Simulation summary

[HSE06 ΔSCF on r2SCAN+rVV10 geometries] hydroxylated α-Al₂O₃(0001) surface with 15.3 bridging OH groups per nm², Al atom (in C2H6Al; bonded to 2 C, and to 2 O of the surface) of the adsorbed product of the step O-H* + AlMe3 → O-AlMe2* + CH4, at a coverage of 0.73/nm² (remark: its lab check passed, but had no case like this; the product may have lower forms): ΔEB(Al 2p3/2) relative to the substrate line = -0.21 eV
[HSE06 ΔSCF on r2SCAN+rVV10 geometries] AlN(0001) with 75% F coverage relative to the top-layer Al sites, surface Al atom (bonded to 3 N, and to Cl of the adsorbate; 1.7 Å below the adsorbate-free surface's top heavy atom) beside reacted SiMe3Cl (split into C3H9Si (on F) and Cl (on Al)), at a coverage of 1.00/nm² (remark: its lab check passed, but had no case like this; the slab has an unscreened polarization field; the slab's own field lowers the top's lines by roughly 0.55 eV against the substrate's; other products may be lower): ΔEB(Al 2p3/2) relative to the substrate line = -0.10 eV